Computed values

Compound & Symmetry & Case & Method & Result \\
\hline
(11$\bar{2}$0)-oriented Na$_{3}$LaCl$_{6}$ surface & R$\bar{3}$, no. 148 & 10.5 Å slab & DFT-HSE06 & ionization energy 7.87 eV \\
Cr$_{4}$Al$_{13}$Si$_{4}$ & I$\bar{4}$m2, no. 119 & tin on the silicon site, sublattice concentration 1/8 & DFT-PBEsol & lattice constant a 7.696 Å; lattice constant c 10.88 Å; mean distance from the doped site to its 4 nearest neighbours 2.611 Å; change in volume per atom 1.655 % \\
ZrSn$_{4}$S$_{2}$Se$_{8}$ & Cm, no. 8 & sheet, 2L & optB88-vdW & electron affinity 5.81 eV \\
Cs$_{2}$NaLaBr$_{5}$Cl & I4mm, no. 107 & - & DFT-PBEsol & volume 36.9 Å³ per atom \\